Q: What does r2SCAN+rVV10 give for argon at an interstitial site in zinc telluride (F4̄3m)?
A: The shortest Ar–Zn separation, defect charge 0 is 2.75 Å.